First-principles data

w-ZnS:Cd with Cd at 41.7% of cation sites, σ = 0, single SQS configuration, Zn28Cd20S48 / r²SCAN+rVV10 / mean qB(Zn) 0.98 e / mean qB(Cd) 0.93 e / mean qB(S) -0.96 e